## scandium hafnium silicide (ScHf2Si2) (space group No. 127)
r2SCAN results
transport spin polarization (negative if minority spins dominate): 19 %
smallest principal plasma frequency: 2.68 eV
largest principal value of the plasma frequency tensor: 2.96 eV
ρ × λ: 19.8 10⁻¹⁶ Ω m²
ρλ figure of merit along the optimum axis: 17.4 10⁻¹⁶ Ω m²
worst-axis ρλ product: 21.3 10⁻¹⁶ Ω m²

## V3GeN (space group No. 63)
r2SCAN results
transport spin polarization (negative if minority spins dominate): 0.0 %
smallest principal plasma frequency: 3.34 eV
largest principal value of the plasma frequency tensor: 3.65 eV
ρ × λ: 12.1 10⁻¹⁶ Ω m²
ρλ figure of merit along the optimum axis: 11.2 10⁻¹⁶ Ω m²
worst-axis ρλ product: 13.2 10⁻¹⁶ Ω m²

## Li2LaGeN2 (space group No. 11)
r2SCAN+rVV10 results
transport spin polarization (negative if minority spins dominate): 0.0 %
Fermi speed: 7.69 10⁵ m/s
smallest principal plasma frequency: 0.37 eV
ρ × λ: 46.2 10⁻¹⁶ Ω m²
ρλ figure of merit along the optimum axis: 15.9 10⁻¹⁶ Ω m²
largest principal value of the plasma frequency tensor: 4.87 eV

## Ba3Pt2Bi2I (space group R-3m)
r2SCAN+rVV10 results
transport spin polarization (negative if minority spins dominate): 0.0 %
√⟨v_F²⟩: 6.66 10⁵ m/s
smallest principal plasma frequency: 0.10 eV
ρ × λ: 53.9 10⁻¹⁶ Ω m²
ρλ figure of merit along the optimum axis: 35.9 10⁻¹⁶ Ω m²
largest principal value of the plasma frequency tensor: 3.05 eV

## Pd3Tl2Bi (space group P6/mmm)
r2SCAN+rVV10 results
transport spin polarization (negative if minority spins dominate): 0.0 %
√⟨v_F²⟩: 6.58 10⁵ m/s
smallest principal plasma frequency: 4.68 eV
ρ × λ: 11.8 10⁻¹⁶ Ω m²
ρλ figure of merit along the optimum axis: 8.7 10⁻¹⁶ Ω m²
worst-axis ρλ product: 14.3 10⁻¹⁶ Ω m²

## praseodymium platinum boride (Pr2Pt8B) (space group No. 187)
r2SCAN+rVV10 results
transport spin polarization (negative if minority spins dominate): 0.0 %
√⟨v_F²⟩: 4.19 10⁵ m/s
smallest principal plasma frequency: 3.06 eV
ρ × λ: 18.7 10⁻¹⁶ Ω m²
ρλ figure of merit along the optimum axis: 13.6 10⁻¹⁶ Ω m²
worst-axis ρλ product: 22.9 10⁻¹⁶ Ω m²

## LiLaI2 (space group P-6m2)
r2SCAN+rVV10 results
transport spin polarization (negative if minority spins dominate): 0.0 %

## Mg5Ga3 intermetallic (space group No. 140)
r2SCAN results
transport spin polarization (negative if minority spins dominate): 0.0 %

## Ti3NiN (space group I4/mcm)
r2SCAN+rVV10 results
transport spin polarization (negative if minority spins dominate): -7 %
√⟨v_F²⟩: 1.90 10⁵ m/s
smallest principal plasma frequency: 2.08 eV
ρ × λ: 16.8 10⁻¹⁶ Ω m²
ρλ figure of merit along the optimum axis: 11.5 10⁻¹⁶ Ω m²
worst-axis ρλ product: 21.7 10⁻¹⁶ Ω m²

## ZrGeSb (space group P4/nmm)
r2SCAN results
transport spin polarization (negative if minority spins dominate): 0.0 %
smallest principal plasma frequency: 2.34 eV
largest principal value of the plasma frequency tensor: 5.13 eV
ρ × λ: 18.8 10⁻¹⁶ Ω m²
ρλ figure of merit along the optimum axis: 14.0 10⁻¹⁶ Ω m²
worst-axis ρλ product: 61.7 10⁻¹⁶ Ω m²

## yttrium nickel phosphide (YNi4P2) (space group No. 136)
r2SCAN+rVV10 results
transport spin polarization (negative if minority spins dominate): 0.0 %
√⟨v_F²⟩: 2.23 10⁵ m/s
smallest principal plasma frequency: 2.47 eV
ρ × λ: 16.8 10⁻¹⁶ Ω m²
ρλ figure of merit along the optimum axis: 13.1 10⁻¹⁶ Ω m²
worst-axis ρλ product: 19.5 10⁻¹⁶ Ω m²

## antiperovskite Sc3InC
r2SCAN results
transport spin polarization (negative if minority spins dominate): 0.0 %